Calculations on rhombohedral CdGaSSb (R3m) with DFT (PBEsol) (remark: without LO-TO splitting) yield a maximum zone-center phonon frequency (no LO-TO splitting) of 300 cm^-1. Calculations on Mg8SeSTe6 (Pm) (+2% uniaxial strain along [010], other dimensions held) with PET-MAD-S 1.6+D3(BJ) (machine-learned potential) (remark: without LO-TO splitting) yield a maximum zone-center phonon frequency (no LO-TO splitting) of 318 cm^-1. With DFT (PBEsol), we obtain for tetragonal AgCdCuSiTe4 (I-4) (+2% (110) biaxial strain) (remark: without LO-TO splitting) a maximum zone-center phonon frequency (no LO-TO splitting) of 335 cm^-1. Calculations on cubic CaFeO3 with MACE-MPA-0 (machine-learned potential) (remark: without LO-TO splitting) yield a maximum zone-center phonon frequency (no LO-TO splitting) of 487 cm^-1.